Calculated properties

Calculations on outward F diffusion at Ir(111) (the most weakly bound atom of an adsorbed layer of 5.2 F atoms/nm² (3 per cell), with the others left on the surface, from its most stable site 2.15 to 4.3 Å deep to that on the surface) with RPBE on rescaled rev-vdW-DF2 geometries (remark: not checked against measurements; metastable, as a structure with a displaced host atom lies over 1 eV lower; the saddle leads to a state with a displaced host atom; the saddle leads to a state with another adatom moved; not the effective barrier, as the route passes a lower minimum that would trap the atom) yield a transition-state energy relative to the initial state, excluding zero-point energy of 0.05 eV. With r²SCAN+rVV10 on rescaled rev-vdW-DF2 geometries, we obtain for outward diffusion of B at the Co/Si-terminated CoSi2(110) surface (1.2 B atoms/nm², from its most stable site 2.15 to 4.3 Å deep to that up to 2.15 Å deep) (remark: not checked against measurements; a lower route may have been missed; the saddle leads to a state with a displaced host atom; not the effective barrier, as the route passes a lower minimum that would trap the atom) a transition-state energy relative to the initial state, excluding zero-point energy of 0.92 eV.